MVS predicts that CdGaSbTe (space group R3m) has a CBM effective mass of 0.10 mₑ.
LDA gives MgIn2SeSTe2 (space group P1, #1) a CBM effective mass of 0.14 mₑ.
mTASK gives AcScSO6 (space group P312, #149) a CBM effective mass of 0.80 mₑ.
GLLB-SC gives PbCd2Se3 (space group P3m1, #156) a CBM effective mass of 0.25 mₑ.
PBEsol predicts that NaGaS2 (space group P-3m1, #164) has a CBM effective mass of 0.45 mₑ.
HSE12 gives RbOsF6 (space group R-3m) (remark: doubtful) a CBM effective mass of 6.08 mₑ.
LAK predicts that In2NbVO8 (space group P2, #3) has a CBM effective mass of 2.43 mₑ.
r²SCAN gives BeAg2I4 (space group I-42m, #121) a CBM effective mass of 0.26 mₑ.
r²SCAN predicts that ordered InP0.875As0.125 (space group F-43m, #216) has a CBM effective mass of 0.06 mₑ.
PBEsol gives MgCdNb2S7 (space group C2, #5) (remark: doubtful: the gap is so narrow that the bands may be inverted) a CBM effective mass of 0.32 mₑ.
TM gives Cs3ClBr2 (space group P-3m1, #164) a CBM effective mass of 0.40 mₑ.
PBEsol+D3 gives Li2InAlSe4 (space group I-4) a CBM effective mass of 0.25 mₑ.
r²SCAN gives Y2BiSbTe6 (space group Pm, #6) (remark: doubtful) a CBM effective mass of 0.60 mₑ.
LDA gives Li2Cd2PAs (space group R3m, #160) a CBM effective mass of 0.04 mₑ.
AM05 gives half-Heusler TiCoAs (space group F-43m) a CBM effective mass of 2.73 mₑ.
HSE06 gives Sr2MgI6 (space group C2/m, #12) a CBM effective mass of 0.38 mₑ.